Formula  Space group  System  Theory  Remark  Local moment on the W atom (charge +1, in its PAW sphere) [μB]
cubic InAl$_3$P$_4$  P$\bar{4}$3m, no. 215  W$_\text{i}$, ordered alloy  r2SCAN meta-GGA  the spin is unsure; a lower state may be missing  0.68